{"compound": "Br2SbZn2", "space_group": "P21, no. 4", "method": "r²SCAN", "compression modulus [GPa]": 32}
{"compound": "Pt4Sn", "space_group": "P4/m, no. 83", "method": "GGA-PBEsol", "net spin moment [μB/atom]": 0.00}
{"compound": "MoSi", "space_group": "P4/nmm, no. 129", "method": "r²SCAN", "cell volume per atom [Å^3/atom]": 13.9}
{"compound": "double perovskite La2LiO6Ta", "method": "HSE", "E_f [eV atom⁻¹]": -3.23}
{"compound": "SbSe2", "space_group": "C2/m, no. 12", "method": "r²SCAN+rVV10", "net spin moment [μB/atom]": 0.00}
{"compound": "Al2As3In", "space_group": "I-4m2, no. 119", "system": "interstitial hydrogen atom", "method": "r²SCAN+rVV10", "E_bind (single H interstitial) [eV]": -1.90, "volume change on inserting one H atom [Å^3]": 2.2, "net spin moment change of the simulation cell after inserting one hydrogen atom [μB]": 0.97}
{"compound": "B7Ir3N7Na2Pt3Te12Tl", "space_group": "P3, no. 143", "method": "r²SCAN+rVV10", "compression modulus [GPa]": 52}
{"compound": "BaCuLaO6Ti", "space_group": "P4/mmm, no. 123", "method": "r²SCAN", "cell volume per atom [Å^3/atom]": 12.2}